Simulation summary

| crystal | symmetry | system | method | remark | result |
|---|---|---|---|---|---|
| 4H-CSi | P63mc | Na at the Si position, at the 2a Wyckoff position with 4 C nearest neighbours, average distance 1.88 Å | HSE | - | most positive stable charge state 1 e; lowest stable charge state q -3 e |
| (0001) surface of ruthenium carrying 8.9 F per nm² on the terrace | - | etch step *RuF3 + *F → RuF4(g) (the Ru is an adatom, and takes F from the terrace), periodic surface cell, 1.01 nm² in area | rev-vdW-DF2//r2SCAN+rVV10 | not checked against measurements; the path was followed in a higher electronic state | ΔE to the adsorbed final state, prior to desorption -0.30 eV |
| Ge3LaOs | I4mm | r2SCAN-relaxed structure | r2SCAN + Boltzmann transport with a constant mean free path | this method missed its lab check; the bands' parts of the mean Hall coefficient nearly cancel, so unequal scattering could change even its sign | effective carrier density derived from the magnitude of the averaged Hall coefficient at 295 K 10.3 ×10²² cm⁻³; Hall mobility at 295 K normalized to a 1 nm mean free path 0.307 cm² V⁻¹ s⁻¹ |
| one Cd atom on free-standing pristine monolayer 1H-WSe2 | - | where it lands | r2SCAN+rVV10 | this method missed its lab check | absolute out-of-plane displacement from the sheet mid-plane 4.66 angstrom |
| transition state in the aqueous cleavage of the Hf-N bond of Hf(OH)3-NH2 (a cluster model of the oxidised surface of a nitride of Hf) by OH⁻ | - | 3 further explicit waters, etchant at 1 mol/L, hydrolysis; at this point: Hf-N breaks | ωB97M-V/SMD//B3LYP-D4 | - | Wiberg bond index of the Hf–N bond to the leaving group 0.09; IAO charge on the central Hf atom 1.71 e; charge of the departing N atom in the intrinsic atomic orbital basis -0.84 e |
| H2S adsorbed on Ge(111), with one Cl on each top Ge atom | - | coverage 0.80 per nm², intact | r2SCAN+rVV10 | - | total Bader charge summed over the adsorbate atoms, net of nuclear charge 0.01 e; vacuum level shift ΔE_vac due to adsorption 0.27 eV |
| gaseous AlMe2(PH3) | - | name: dimethyl(phosphine)aluminium | r2SCAN-D4//ωB97X-D3(BJ) | not checked against measurements | first vertical ionization energy 6.15 eV; AIE 5.40 eV; electron affinity (vertical) 0.15 eV; adiabatic electron affinity 0.51 eV; vertical photodetachment energy of the anion 0.79 eV |
| 2H-AlN | - | Hg at the Al position, most stable configuration of each charge state | DD-r2SCAN | not checked against measurements | lowest diagonal component of the elastic dipole tensor in its principal axes, for charge state -1 and a Fermi level at the valence band edge (positive if it swells the crystal) 11.1 eV; intermediate principal value of the force dipole tensor (elastic dipole, positive for dilation of the crystal) in the -1 charge state, E_F at the valence band top 18.9 eV; highest principal component of the elastic dipole tensor, P_max (charge state -1, Fermi level at the valence band maximum, positive for expansion of the host) 18.9 eV |